Computed values

amorphous InGaZnO4, O atom (bonded to 2 Ga and 1 Zn; 3.66 Å from the defect) at interstitial H (charge -1; as a hydroxyl; nearest metals Zn at 2.4 Å, Ga at 2.5 Å, Ga at 2.7 Å, Zn at 2.9 Å and Zn at 2.9 Å) by LAK on r2SCAN geometries (remark: such values missed their lab check; a learned potential made the glass; it may ionize in a larger cell; metals trap two of the electrons, and in HSE06 such forms are almost never as stable as charge +1) => ¹⁷O quadrupolar coupling constant C_Q 5.24 MHz